First-principles data

r²SCAN+rVV10 predicts that Ca2(O2)F2 [P21/m] has a volume of 12.6 Å³ per atom.

r²SCAN with the coupling to phonons predicts that CoCu5AgBe3 [P4mm] (spin-orbit: if heavy) has a Sommerfeld coefficient γ in r2SCAN, with any correction for spin-orbit coupling of 7.62 mJ/(mol K²).

HSE gives B6TeO12 [P6] a volume of 8.3 Å³ per atom.

Boltzmann equation in PET-MAD, on a structure that the potential relaxed and DFT didn't predicts that K3Ag3Ba3P4Se16 [I213] (temperature: 300) has a mean lattice thermal conductivity at 300 K by the Boltzmann equation in a learned potential of 0.44 W/(m K), a lattice thermal conductivity in its best direction at 300 K by the Boltzmann equation in a learned potential of 0.44 W/(m K), a lattice thermal conductivity in its worst direction at 300 K by the Boltzmann equation in a learned potential of 0.44 W/(m K), a ratio of the best direction's lattice thermal conductivity to the worst's at 300 K by the Boltzmann equation in a learned potential of 1.00, a mean lattice thermal conductivity with one isotope of each element at 300 K by the Boltzmann equation in a learned potential of 0.44 W/(m K) and a mean width of the phonons, as a share of their frequency, at 300 K by the Boltzmann equation in a learned potential of 6.19 %.